Computed values

When In2P3N7 (space group P-42_1m) (element: N) is calculated with DFT (r2SCAN), the mean screening shift of the N 1s core level is 1.26 eV.